Simulation summary

Q: What does rev-vdW-DF2 give for the reaction SiH3SiH2* → SiH3* + SiH2* on Co/Si-terminated CoSi(100) (remark: the saddle has no imaginary mode on a rigid slab)?
A: The Si-Si distance in the transition state (breaking bond) is 3.16 Å, the net Bader charge on the adsorbate in the transition state is 0.13 e and the zero-point correction to the forward barrier is -0.02 eV.

Q: What does rev-vdW-DF2 give for the reaction SiCl2SiCl3* → SiCl3* + SiCl2* on Si-terminated C54-TiSi2(111) precovered with 8.8 Si per nm² (1.36 nm² of surface per periodic cell) (remark: the barrier may be too high, as the path starts above the reactants' lowest state)?
A: The Si-Si distance in the transition state (breaking bond) is 2.73 Å, the magnitude of the transition state's imaginary frequency (rigid slab) is 57 cm-1, the net Bader charge on the adsorbate in the transition state is -0.30 e and the zero-point correction to the forward barrier is -0.05 eV.

Q: What does rev-vdW-DF2 give for the reaction SiH3SiH* → SiH3* + SiH* on Ni-terminated δ-Ni2Si(100) (axes b < a < c)?
A: The Si-Si distance in the transition state (breaking bond) is 3.02 Å, the magnitude of the transition state's imaginary frequency (rigid slab) is 94 cm-1, the net Bader charge on the adsorbate in the transition state is 0.34 e and the zero-point correction to the forward barrier is 0.04 eV.

Q: What does rev-vdW-DF2 give for the reaction SiH2SiH2* → 2 SiH2* on Si-terminated hexagonal MoSi2(10-11) (remark: the saddle has no imaginary mode on a rigid slab)?
A: The Si-Si distance in the transition state (breaking bond) is 2.62 Å, the net Bader charge on the adsorbate in the transition state is 0.03 e and the zero-point correction to the forward barrier is 0.02 eV.

Q: What does rev-vdW-DF2 give for dissociation of adsorbed SiH2SiH2 into 2 adsorbed SiH2 on the Si-terminated NiSi2(111) surface?
A: The Si-Si distance in the transition state (breaking bond) is 2.88 Å, the magnitude of the transition state's imaginary frequency (rigid slab) is 162 cm-1, the net Bader charge on the adsorbate in the transition state is 0.15 e and the zero-point correction to the forward barrier is -0.05 eV.